{"formula": "Ge1 Hf1 O8 Si2", "sg": "No. 71", "xc": "r2SCAN meta-GGA", "remark": "without LO-TO splitting", "ω_max(Γ) [cm-1]": 942}